First-principles data

r2SCAN gives TlLa₅S₈ in I4̄, tetragonal a volume of 24.7 Å³ per atom.
PBE predicts that Sc₂TiCo₂ in I4/mmm, tetragonal has a volume of 16.6 Å³ per atom.
r2SCAN+rVV10 predicts that CaEu₃Se₄ in Cmmm, orthorhombic has a volume of 27.6 Å³ per atom.
r2SCAN predicts that LaC₆ in P6/mmm, hexagonal has a volume of 11.2 Å³ per atom.
r2SCAN predicts that HfTa₃O₆ in R3̄, rhombohedral has a volume of 13.9 Å³ per atom.
r2SCAN predicts that GdMg₄Pd₄Ag in P4/m, tetragonal has a volume of 17.5 Å³ per atom.
r2SCAN+rVV10 gives Ti2WB2C2 in P-6m2 a volume of 9.7 Å³ per atom.
r2SCAN+U gives Cr₂VMoO₈ in C2, monoclinic a volume of 10.3 Å³ per atom.